Calculated properties

Task: estimate the r²SCAN result for the (101) surface of YTi2Ga4 in I4/mmm (4.2 Å film).
Answer: theoretical band gap 0.00 eV